Calculated properties

formula	space group	case	functional	result
wurtzite ZnO	P63mc	Pt on Zn's site	r²SCAN	Q_Bader(Pt), q = +3 1.55 e; Q_Bader(Pt), q = 0 0.72 e; Q_Bader(Pt), q = -1 0.34 e
zincblende Ge0.5Si0.5	F-43m	Pt substituting for Si (Pt_Si)	r²SCAN	Q_Bader(Pt), q = +1 -0.73 e; Q_Bader(Pt), q = 0 -0.79 e; Q_Bader(Pt), q = -1 -0.87 e